HSE06 gives a N dopant on an O site in β-gallium oxide (on the O site with 3 Ga neighbours at a mean 1.91 Å, net spin 0 μB at charge +3 and 1 μB at charge +2, in a metastable form at charge +3) (remark: one charge is never the lowest (negative U); a lower electronic state was found; such barriers missed their lab check, and real ones can be far lower) a classical electron capture barrier at charge +3 from the configuration coordinate diagram of 0.73 eV and a Marcus-theory energy barrier to electron capture, initial charge +3 of 0.75 eV. rev-vdW-DF2 predicts that CHCHC adsorbed on CsCl-type RuSi(110) with Ru/Si termination has a q<sub>ads</sub> (Bader) of -1.74 e, a change in work function due to adsorption of one adsorbate per 0.97 nm² of -0.36 eV and an upper end of the adsorbate's harmonic vibrational spectrum of 3037 cm⁻¹. B2GP-PLYP-D3(BJ)//ωB97X-D3(BJ) predicts that the reaction ReO(NH<sub>2</sub>)(g) + e⁻ → ReO⁺(g) + NH<sub>2</sub>(g) + 2e⁻ (remark: not checked against measurements; a ground state's spin is unsure) has a thermodynamic threshold energy at 0 K of 13.03 eV. r2SCAN ΔSCF on r2SCAN+rVV10 geometries gives a C atom (bonded to 3 H and C; 1.6 Å above the adsorbate-free surface's top heavy atom) of intact adsorbed C2H6 on Ru(0001)-(2×2) with 0.25 ML of O in hcp sites (coverage 0.99 per nm²) a BE(C 1s) relative to the Fermi edge with single-line experimental calibration of 284.10 eV. PBEsol + dilute-defect thermodynamics with r2SCAN vibrations gives Pd on the Si site in hexagonal palladium silicide (Pd<sub>2</sub>Si) [P-62m, no. 189] (site of multiplicity 1 and symmetry -62m) (remark: not checked against measurements; the vibrations may not be converged with the k-points; the crystal distorts easily, so it may depend on the cell; may be far off, as the crystal is nearly unstable) a lg c<sub>d</sub> at thermal equilibrium, 400 °C, stoichiometric material, c<sub>d</sub> per lattice site of -27.7, a lg c<sub>d</sub> at thermal equilibrium, 400 °C, +0.2 at.% Pd off stoichiometry, c<sub>d</sub> per lattice site of -16.7 and a lg c<sub>d</sub> at thermal equilibrium, 400 °C, +0.2 at.% Si off stoichiometry, c<sub>d</sub> per lattice site of -38.9. scalar-relativistic r2SCAN gives the isolated neutral Na–Ag diatomic system (lowest electronic state found, relative to the separate atoms) (remark: not checked against measurements) a potential energy of interaction with the atoms 0.2 Å apart of 9481.2 eV, a potential energy of interaction with the atoms 0.25 Å apart of 5823.2 eV, a potential energy of interaction with the atoms 0.3 Å apart of 3816.2 eV, a potential energy of interaction with the atoms 0.35 Å apart of 2648.0 eV, a potential energy of interaction with the atoms 0.4 Å apart of 1906.1 eV and a potential energy of interaction with the atoms 0.45 Å apart of 1381.7 eV. r2SCAN-D4/SMD//B3LYP-D4 predicts that the aqueous cleavage of the Si-H bond of Si(OSiH3)3-H (a cluster model of silicon's native oxide) by two HF (3 further explicit waters, etchant at 1 mol/L, its parts already together, associative path) (remark: this method missed its lab check) has an overall free-energy barrier ΔG‡ (25 °C, largest climb from the reactants or any earlier minimum) of 74.9 kJ/mol and a log10 of the per-bond transition state theory rate in s⁻¹ at 25 °C with 1 M preformed etchant complex of -0.3. r2SCAN-D4//ωB97X-D3(BJ) gives gaseous TeO2(OH)2 (name: dihydroxodioxotellurium) (remark: not checked against measurements) a vertical IP of 11.28 eV, an adiabatic ionisation energy of 10.79 eV, a vertical electron affinity (VEA) of 1.16 eV, an adiabatic electron affinity (AEA) of 2.50 eV and a VDE of the anion of 3.69 eV. r2SCAN + Landauer transport gives cobalt replacing aluminum at a Σ5 (310)[001] symmetrical tilt boundary in CsCl-structured RuAl (3.55 solute atoms per nm²) (remark: this method missed its lab check on pure metals' clean boundaries; what a magnetic solute adds depends strongly on the functional; may not be converged) an increase in resistance-area product over the clean boundary of 0.22 fΩ m², a specific resistance of 2.61 fΩ m², an electron reflection coefficient R (mean) of 77.3 % and a Landauer conductance per unit area of 0.2963 ×10¹⁵ S/m². LC-ωPBE-D3(BJ)/SMD//B3LYP-D4 gives the aqueous cleavage of the Si-O bond of SiF-O at a corner of the cage Si4O6, whose other corners bear H (a cluster model of SiO2) by acid hydrolysis with H3O⁺ (3 further explicit waters, etchant at 1 mol/L, associative path) (remark: this method missed its lab check; probably too high, as the hydronium must stay beside the bond) a Gibbs energy of the third reaction intermediate (adduct) minus the summed Gibbs energies of the individual reactants at 25 °C of 50.4 kJ/mol, a ΔG<sub>TS4</sub> relative to the sum of the isolated reactants (Si-O scission, T = 25 °C) of 55.2 kJ/mol and a free energy of the product complex with respect to the isolated reactants at 25 °C of -30.4 kJ/mol. DD-PBE0 on HSE06 geometries predicts that substitutional Al adjacent to substitutional In in c-silicon (charge -1, spin 1/2, about C3v symmetry, nucleus: In with 3 Si at 2.52 Å and 1 Al at 2.71 Å, part of the defect, 2.71 Å from the atom with the most spin) (remark: the isotropic part lacks core polarization) has an indium-115 isotropic HFC constant of 30.2 MHz and a b(¹¹⁵In) (A∥ = a + 2b) of 133 MHz. binary-encounter-Bethe (BEB) theory on Hartree-Fock orbitals with an ωB97M-V threshold gives gaseous RhF (name: rhodium monofluoride) (remark: not checked against measurements; Hartree-Fock's electronic state may differ from DFT's) a maximum of the total ionization cross section σ<sub>ion</sub>(E) for electron collisions of 6.71 Å² and a position of the maximum in the electron ionisation cross-section of 92 eV.